Simulation summary

A Cr_B center in zinc-blende boron nitride (charge -1, spin 2, about Cs symmetry, nucleus: B with 4 N at 1.50 to 1.58 Å, 2.61 Å from the atom with the most spin) was studied in r2SCAN on HSE06 geometries, where its quadrupole coupling eQVzz/h of ¹¹B equals -0.50 MHz and its net spin on the atom (in its Voronoi cell) equals 0.028 electrons.